DFT results

AcFeO6Cl (P312) was studied in HSE06, where its net spin moment equals 0.22 Bohr magnetons per atom.
Within HSE06+D3(BJ), trigonal HfTiVTe6 (#156) ((0001)-plane biaxial strain: +1.6%) (remark: doubtful: the cells may be in different spin or electronic states, so their differences needn't come from the stated change) is found to have a net spin moment of 0.14 Bohr magnetons per atom.
tetragonal strontium nickel tungstate (#87) (+1% [001] uniaxial strain) was studied in vdW-DF-cx, where its net spin moment equals 0.20 Bohr magnetons per atom.
Within r2SCAN, fergusonite gadolinium niobate (-1% [010] uniaxial strain) is found to have a net spin moment of 1.17 Bohr magnetons per atom.
orthorhombic CsNpCuS3 (#63) (+2% [010] uniaxial strain) was studied in HSE06, where its net spin moment equals 0.50 Bohr magnetons per atom.
tetragonal Fe4Pt4Ni (#139) was studied in HSE12, where its net spin moment equals 1.78 Bohr magnetons per atom.
rhombohedral VHg (#166) was studied in SCAN+rVV10 (remark: not the ground state; doubtful: it relaxed to a cell whose proportions differ from the given one's by over 8%), where its net spin moment equals 1.33 Bohr magnetons per atom.
CuCo5 (Cmmm) (+1.5% biaxial strain in the (100) plane) was studied in r2SCAN, where its net spin moment equals 1.55 Bohr magnetons per atom.
trigonal MnTiSb2 (#164) (spiral order, spins rotating in 120° steps) was studied in HSE06, where its net spin moment equals 0.00 Bohr magnetons per atom.
Ag4Co (Ibam) (+1.5% uniaxial strain along [100], other dimensions held) was studied in optB88-vdW, where its net spin moment equals 0.31 Bohr magnetons per atom.
monoclinic RuInO4 (#14) ((001)-plane biaxial strain: +1.5%) was studied in HSE06, where its net spin moment equals 0.50 Bohr magnetons per atom.
cubic perovskite TlNiF3 (#221) ((110)-plane biaxial strain: -2%) was studied in Hartree-Fock, where its net spin moment equals 0.00 Bohr magnetons per atom. Measurements on unstrained TlNiF3 (6H, P63/mmc) find a saturation moment per atom of 0.084 μB (77 K).
TlCrF6 (R-3) (+1.5% biaxial strain in the (0001) plane) was studied in HSE06, where its net spin moment equals 0.38 Bohr magnetons per atom.
Within HSE06, orthorhombic FeCo3Ge (#63) (at 2 GPa) is found to have a net spin moment of 1.60 Bohr magnetons per atom.
Within AK13, tetragonal Ag2CoSnS4 (#82) (+1% equibiaxial strain in (001), other strain components zero) is found to have a net spin moment of 0.00 Bohr magnetons per atom.
Within PBEsol, tetragonal Mn2Cu9Sb (#123) (at 1.5 GPa) is found to have a net spin moment of 0.69 Bohr magnetons per atom.
MgTaCo4Ga2 (P4/mmm) (+0.75% uniaxial strain along [110]) was studied in PBEsol, where its net spin moment equals 0.13 Bohr magnetons per atom.
monoclinic Fe2CuPdTe8 (#12) was studied in LDA, where its net spin moment equals 0.03 Bohr magnetons per atom.
orthorhombic FrCsMnF5 (#47) (lattice parameters set to FrRbMnF5 values) was studied in r²SCAN+rVV10, where its net spin moment equals 0.00 Bohr magnetons per atom.
rhombohedral Co2Cu2Ni3 (#160) (lattice parameters set to Co2Pd2Ni3 values) was studied in PBEsol, where its net spin moment equals 0.74 Bohr magnetons per atom.
Within MS-PBEl, Mn3Si (Fm-3m) (+0.5% biaxial strain in the (001) plane) is found to have a net spin moment of 0.75 Bohr magnetons per atom.
Within SCAN, rhombohedral CoNi (#166) is found to have a net spin moment of 1.27 Bohr magnetons per atom. As measured, CoNi (Fm-3m) has a saturation moment per atom of 1.2 μB (extrapolated to 0 K and infinite field, magnetic induction).
tetragonal CoPtPd2 (#119) (lattice parameters set to CoPtNi2 values) was studied in HSE12, where its net spin moment equals 0.77 Bohr magnetons per atom.
NiPt2Cu4 (R3m) was studied in optPBE-vdW, where its net spin moment equals 0.11 Bohr magnetons per atom.